| compound | space group | system | functional | result | experiment |
|---|---|---|---|---|---|
| rhombohedral AsCdGeP | #160 | - | PBEsol | cell parameter a 4.070 angstrom; c lattice constant 20.18 angstrom; crystal density 5.005 g/cc; mean distance to the closest neighbouring atom 2.448 angstrom; minimum interatomic distance 2.376 angstrom | - |
| orthorhombic ordered Hf₀.₅Ti₀.₅O₂ | #18 | - | r2SCAN | computed bandgap 3.14 eV | Hf0.5Ti0.5O2 (orthorhombic, Pbcn): optical gap = 3.42 eV (film, annealed, indirect allowed transition, XPS Hf:Ti 0.38:0.62, optical absorption) |
| trigonal AlCo₂Pb₂ | #164 | (10-10) facet, 10.4 Å thick layer | PBE+rVV10L | DOS within ~0.2 eV of EF 0.960 states/eV per atom | - |
| tetragonal BaCdFSb | #129 | (100) facet, 4.6 Å thick layer | PBE+D3(BJ) | electron affinity χ 2.97 eV | - |